With vdW-DF3-opt2, we obtain for a sheet of WMoS2Se2 in Pmc2_1 (2-layer) an ionization potential of 5.46 eV.